{"formula": "BN", "sg": "F-43m", "case": "C on B's site next to Mg on B's site, charge -1, spin 1/2, about C1 symmetry, nucleus: B with 4 N at 1.54 to 1.57 Å, 2.31 Å from the atom with the most spin", "xc": "HSE", "remark": "this charge is never the stable one; in a test radical the isotropic part was over 25% off the all-electron value", "isotropic ¹¹B hyperfine coupling constant [MHz]": 14.7, "A_dip(¹¹B) (A∥ = A_iso + 2A_dip) [MHz]": 1.28}